Simulation summary

Task: estimate the DFT-PBEsol result for an YNbN2S(11-20) slab (P-6m2, no. 187) (3.6 Å thick film).
Answer: ionization energy 6.1 eV

Task: estimate the vdW-DF-cx result for a 2D slab of MoTe4Br (P-1, no. 2) (thickness of 2 layers).
Answer: ionization energy 5.0 eV

Q: What does DFT-r2SCAN give for a chalcopyrite cadmium germanium diarsenide(110) slab (6.4 Å thick film)?
A: The ionization energy is 5.3 eV.

Q: What does r2SCAN+rVV10 give for a (110) film of InP (about 10 Å thick, with Sb for the outermost P)?
A: The ionization energy is 4.4 eV.

Measurements on Bi2Te3 (R-3m) find an ionisation energy of 5.3 eV (photoemission threshold).
Task: estimate the HSE06@PBE result for a 2D slab of bismuth(III) telluride (Bi2Te3) (R-3m, no. 166) (thickness of 3 layers).
Answer: ionization energy 5.0 eV

Q: What does DFT-HSE06 give for Sb_P in a sheet of elemental phosphorus (P) (in-plane strain εxx = εyy = +0.8%, 6.25% Sb) (remark: doubtful)?
A: The ionization energy is 5.3 eV.

Q: What does DFT-r2SCAN give for a GeSi3(010) slab (Pmn21, no. 31) (7.8 Å layer with hydrogen surface passivation)?
A: The ionization energy is 4.9 eV.

Q: What does DFT-r2SCAN give for a BaAg2S2(10-11) slab (P-3m1, no. 164) (13.5 Å thick film)?
A: The ionization energy is 5.0 eV.